First-principles data

- amorphous HfO₂ with 6.7 OH per 100 Å² of surface, (2,4-dimethylpentadienyl)(ethylcyclopentadienyl)ruthenium adsorbed, in-plane cell area 1.19 nm²: transition-state theory on r2SCAN+rVV10 (remark: not checked against measurements; one patch of a glass that a learned potential made) Arrhenius activation energy of molecular desorption (250 °C) 1.30 eV, log10 of the prefactor of molecular desorption in s⁻¹ (250 °C) 18.0, log10 of the rate constant of molecular desorption in s⁻¹ (150 °C) 2.5, log10 of the rate constant of molecular desorption in s⁻¹ (250 °C) 5.5, log10 of the rate constant of molecular desorption in s⁻¹ (350 °C) 7.5, log10 of the rate constant of molecular desorption in s⁻¹ (450 °C) 8.9
- CH₄ adsorption complex on clean Ru(0001), 0.99 intact molecules per nm²: RPA@PBEsol//r2SCAN+rVV10 (remark: this method missed its lab check) adsorption energy (negative if bound) -0.02 eV
- uncovered (111) face of iridium, Si atom (in C2H6NSi; bonded to N, and to 3 Ir of the surface) of reacted SiH3(NMe2) (split into C2H6NSi (on Ir) and 3 × H (on Ir)), at a coverage of 0.98/nm²: r2SCAN ΔSCF on r2SCAN+rVV10 geometries (remark: not checked against measurements; other products may be lower) core-level Si 2p3/2 binding-energy shift (relative to Si bonded to 3 H and N in gaseous SiH3(NMe2), after adding the adsorbate-free surface's work function) -1.11 eV, initial-state part of the Si 2p3/2 shift (relative to Si bonded to 3 H and N in gaseous SiH3(NMe2), after adding the adsorbate-free surface's work function) 2.21 eV, final-state (screening) part of the Si 2p3/2 shift (relative to Si bonded to 3 H and N in gaseous SiH3(NMe2), after adding the adsorbate-free surface's work function) -3.32 eV
- amorphous In-Ga-Zn oxide (In:Ga:Zn = 5:1:6), Zn atom (with a share of the trapped electrons; neighbours O at 1.97, 2.01 and 2.03 Å; nearest metal In at 2.56 Å; 4.76 Å from the defect) at interstitial H (charge -1; as a hydroxyl; nearest metals In at 2.2 Å, Zn at 2.4 Å, Zn at 2.5 Å, In at 2.5 Å and In at 2.9 Å): LAK ΔSCF on r2SCAN geometries (remark: not checked against measurements; a learned potential made the glass; metals trap two of the electrons, and in HSE06 such forms are almost never as stable as charge +1; includes a lasting rearrangement of the glass; without the cell's charged background, about 0.2 eV higher per unit of positive charge) core-level Zn 2p binding-energy shift (relative to its element's mean in the defect-free film) 0.04 eV
- the gas-phase protolysis Ru(EtCp)2 + N2H4 → Ru(NH2NH)(EtCp) + EtCpH, EtCpH: 1-ethylcyclopentadiene: transition-state theory with Eckart tunneling on PBE0-D3(BJ)//ωB97X-D3(BJ) (remark: the same calculation in ωB97M-V missed its lab check on rates; part of the path wasn't followed, so the barrier may be higher) log10 of the rate constant in cm³ molecule⁻¹ s⁻¹ (100 °C, high-pressure limit) -40.8, log10 of the rate constant in cm³ molecule⁻¹ s⁻¹ (200 °C, high-pressure limit) -35.3, log10 of the rate constant in cm³ molecule⁻¹ s⁻¹ (300 °C, high-pressure limit) -31.7, log10 of the rate constant in cm³ molecule⁻¹ s⁻¹ (400 °C, high-pressure limit) -29.1
- AlIr (Pm3̄m), one N atom captured by the Ir monovacancy, N with 4 Al and 1 Ir neighbors, incl. vacancy formation, μ_N from NH₃ with H₂ released, μ_Ir from pure Ir: PBEsol on rescaled r2SCAN geometries (remark: not checked against measurements; the real crystal is probably full of vacancies, unlike this ideal one) solution energy (without zero-point energy) 2.53 eV, solution energy (with zero-point energy from r2SCAN) 2.12 eV
- bulk crystalline In₂O₃ (Ia-3), etch reaction 1/2 In2O3(s) + 3 iPrOH(g) → In(OiPr)3(g) + 1.5 H2O(g): r2SCAN+rVV10 overall reaction energy per atom removed 2.58 eV
- gas-phase reaction ZnMe(dmae) → ZnMe + dmae, dmae: 2-dimethylaminoethoxo: a collision-limit estimate on PBE0-D3(BJ) (remark: not checked against measurements) log10 of an upper bound on the high-pressure rate constant in s⁻¹ (200 °C) -22.7, log10 of an upper bound on the high-pressure rate constant in s⁻¹ (300 °C) -15.3, log10 of an upper bound on the high-pressure rate constant in s⁻¹ (400 °C) -10.2
- gaseous NHF2, name: difluoroamine: ωB97M-V//ωB97X-D3(BJ) (remark: not checked against measurements) adiabatic ionization energy 11.13 eV, adiabatic electron affinity (the anion is in loosely held pieces) 1.81 eV, anion vertical detachment energy (the anion is in loosely held pieces) 4.22 eV
- α-PbO₂-phase TiO₂ with 2 V on the Ti sublattice and 2 N on the O sublattice per 8-f.u. supercell, stress-free, lowest-energy arrangement identified: GGA-PBEsol (remark: the same calculation in r2SCAN+rVV10 missed its lab check; these methods wrongly put other TiO2 phases below rutile; the α-PbO2-type cell's phonons weren't tested) energy relative to the rutile phase -2.9 meV per formula unit
- abstraction reaction MoO₂Cl₂ + CH₃ → MoO₂Cl + CH₃Cl in the gas phase: ωB97X-D3(BJ) reaction entropy at 298 K and 1 bar 22.3 J/(mol K), zero-point contribution to the reaction enthalpy 15.7 kJ/mol
- distorted form of the adsorbate-free c-TaN(100) surface, Cl atom (bonded to Ta of the surface; one of 4 alike) of reacted SiCl4 (split into Si (on N) and 4 × Cl (on Ta)), at a coverage of 0.65/nm²: r2SCAN ΔSCF on r2SCAN+rVV10 geometries (remark: its lab check passed, but had no case like this; the thin slab distorts; the surface is metastable, as it has a lower form; the slab is probably too thin, so it may be 0.4 eV off; other products may be lower) core-level Cl 2p3/2 binding energy (from the Fermi level, calibrated to one measured line) 198.85 eV
- amorphous Al₂O₃ with 7.2 OH per 100 Å² of surface, reaction MoCl5 → MoCl4* + Cl* at a full inhibitor layer of benzotriazole (bound by benzotriazole + OH* → C6H4N3* + H2O; 3.6 per nm²), in-plane cell area 1.11 nm²: r2SCAN+rVV10 (remark: not checked against measurements; a structure isn't fully relaxed; one patch of a glass that a learned potential made; the slab has a lower form; the top may be a constrained point on the way into the layer) transition-state energy (relative to the separated reactants) 2.91 eV, shift of the transition-state energy by the inhibitor (inhibited less uninhibited surface, each at its best site) 4.67 eV
- CZr (Fm3̄m), Ru at the C position (Ru_C): r²SCAN Bader charge of Ru -1.35 e, magnetic moment of Ru 0.0 μB, relaxation volume 14.5 Å³, shortest Ru-Zr distance 2.37 Å, shortest Ru-C distance 2.83 Å
- HF-mediated Y–O bond scission in the Y₂O₃ model cluster YCl₂(H₂O)-OY(OH)₂(H₂O) in water, plus 3 explicit H2O, etchant conc. 1 M, route beginning with attachment of the incoming group to the metal: r2SCAN-D4/SMD//B3LYP-D4 (remark: this method missed its lab check; the metal has fewer neighbors than in many solids, so may react far more easily than its film; the metal may hold too few waters; ωB97M-V's barriers on metals are below measured ones; forms with a further bridge, which can be much lower, were left out) Gibbs energy barrier at 25 °C (largest rise from the reactants or any minimum reached first) 38.6 kJ/mol, log10 of the Eyring rate per bond in s⁻¹ (25 °C, 1 mol/L of etchant) 6.0
- dissociation of an isolated GaCl₂I molecule into GaClI and Cl⁻ upon capture of a free electron: ωB97M-V//ωB97X-D3(BJ) (remark: not checked against measurements) thermochemical threshold energy at 0 K 0.44 eV
- the reaction Al(C2H5)3* → Al(C2H5)2* + C2H5* on Al/Ni-terminated NiAl(110) precovered with 6.4 Cl per nm², 0.94 nm² cell: harmonic transition-state theory on optB88-vdW//rev-vdW-DF2 (remark: the same calculation in rev-vdW-DF2 missed its lab check on clean surfaces' barriers; the layer rearranges into a higher form than its reference, and a lower one may exist; it may split as it lands; the search may have missed a lower arrangement of the layer; may be too fast, as any rise to the separated fragments isn't counted) log10 of the forward rate constant in s⁻¹ (200 °C) 9.0, log10 of the forward rate constant in s⁻¹ (300 °C) 9.4, log10 of the forward rate constant in s⁻¹ (400 °C) 9.8
- single gas-phase pair of neutral N and Os atoms, in the lowest electronic state located: scalar-relativistic r2SCAN highest occupied orbital energy (0.5 Å apart) -3.13 eV, highest occupied orbital energy (0.6 Å apart) -2.72 eV, highest occupied orbital energy (0.7 Å apart) -3.68 eV, highest occupied orbital energy (0.8 Å apart) -3.90 eV, highest occupied orbital energy (0.9 Å apart) -4.20 eV, highest occupied orbital energy (1 Å apart) -4.55 eV
- gaseous Mo(SiH2Cl)Cl3: ωB97M-V//ωB97X-D3(BJ) ground-state spin multiplicity 3
- reduced-density amorphous InGaZnO₄ (ρ = 5.53 g cm⁻³), O atom (bonded to 1 In, 1 Ga and 1 Zn; 3.98 Å from the defect) at interstitial H (charge +1; as a hydroxyl; nearest metals In at 2.7 Å, In at 2.7 Å, Ga at 2.9 Å, In at 3.6 Å and Ga at 4.0 Å): LAK on r2SCAN geometries (remark: such values missed their lab check; a learned potential made the glass) quadrupole coupling C_Q of ¹⁷O 3.45 MHz
- reaction Ti(N(CH3)2)2(NH)Cl2* → Ti(N(CH3)2)2Cl2* + NH* on N/Ti-terminated TiN(100): rev-vdW-DF2 (remark: this method puts whole depositions too far uphill) reaction energy (each species adsorbed separately) 0.99 eV
- α-cristobalite SiO₂(101) terminated by 4.9 non-geminal single silanol groups per nm², reaction O-H* + MoOCl4 → O-MoOCl3* + HCl (first ligand exchange), in-plane supercell area 1.63 nm²: transition-state theory on rev-vdW-DF2//r2SCAN+rVV10 (remark: r2SCAN+rVV10 missed its lab check on barriers; the products lie above the transition state) log10 of the rate of crossing the barrier in s⁻¹ (from the gas at 1 Torr, per free site, 100 °C) 4.2, log10 of the rate of crossing the barrier in s⁻¹ (from the gas at 1 Torr, per free site, 200 °C) 3.4, log10 of the rate of crossing the barrier in s⁻¹ (from the gas at 1 Torr, per free site, 300 °C) 2.9, log10 of the rate of crossing the barrier in s⁻¹ (from the gas at 1 Torr, per free site, 400 °C) 2.6, log10 of the rate constant of crossing the barrier in s⁻¹ (from the adsorbed state, 100 °C) 7.4, log10 of the rate constant of crossing the barrier in s⁻¹ (from the adsorbed state, 200 °C) 8.6
- amorphous In-Ga oxide (In:Ga = 1:1), Ga atom (neighbours O at 1.81, 1.83 and 1.90 Å; nearest metal Ga at 2.88 Å; 1.77 Å from the defect) with the most spin in its sphere at an O vacancy (charge +1; the missing O was bonded to 1 In and 2 Ga; nearest metals Ga at 1.8 Å, Ga at 1.9 Å, In at 2.3 Å, In at 3.5 Å and Ga at 3.6 Å): HSE06 on r2SCAN geometries (remark: not checked against measurements; a learned potential made the glass; this method's Ga and In couplings were 30 to 70% too small in two measured radicals; the isotropic part lacks core polarization; this form is never the stable one in HSE06) isotropic ⁶⁹Ga hyperfine coupling 1075 MHz, principal ⁶⁹Ga hyperfine value (smallest in size) 1016 MHz, principal ⁶⁹Ga hyperfine value (middle in size) 1021 MHz, principal ⁶⁹Ga hyperfine value (largest in size) 1187 MHz
- B₂Ti (P6/mmm), H hopping between interstitial positions, without tunneling correction, fastest direction, parallel to the (001) plane: r2SCAN+rVV10 + harmonic transition-state theory on rescaled r2SCAN geometries and vibrations (remark: not checked against measurements) log10 of the diffusivity in m²/s (100 °C) -14.3, log10 of the diffusivity in m²/s (400 °C) -11.0, log10 of the diffusivity in m²/s (800 °C) -9.5, activation energy of diffusion (Arrhenius slope at 400 °C) 0.55 eV, log10 of the diffusion prefactor D0 in m²/s (400 °C) -6.9